- Li3PtPd8 (R-3m): r2SCAN meta-GGA second-order elastic constant C33 235.8 GPa, second-order elastic constant C44 23.20 GPa, isotropic Poisson ratio (VRH) 0.350, aggregate compressional wave velocity V_P 4.396 km/s, isotropic aggregate V_S 2.111 km/s, Debye temperature derived from elastic moduli 275.9 K